HSE06 on r2SCAN geometries gives a Ga atom (bonded to 4 O; 2.17 Å from the defect) at an O vacancy (charge +2; the missing O was bonded to 2 Ga and 1 Zn; nearest metals Zn at 1.8 Å, Ga at 2.2 Å, Ga at 2.3 Å, Zn at 2.9 Å and Zn at 3.4 Å) in amorphous InGaZnO4 (remark: such values missed their lab check; a learned potential made the glass) a quadrupole coupling C_Q of ⁷¹Ga of 8.5 MHz.